DFT results

Task: estimate the GGA-PBEsol result for Al2AsN (space group Cm, #8).
Answer: density 3.842 g/cm³, mean distance to the nearest neighbour 2.043 Å, lattice constant a 6.198 Å, lattice constant b 10.55 Å, lattice constant c 5.667 Å and β of the conventional cell 90.28 °

Q: What does PBE+D3(BJ) give for ZrTiS2Se2 (space group Pm, #6)?
A: The volume is 21 Å³/atom.